Simulation summary

- Sc4InS2 (Cmcm), neutral Sc vacancy (10-fold site), 28-atom cell: DFT-r2SCAN largest shift of a host atom 0.256 Å
- NiV₂F₁₂ (P1̄): LDA+U (remark: doubtful) hole mass (harmonic mean over directions) 7.227 m_e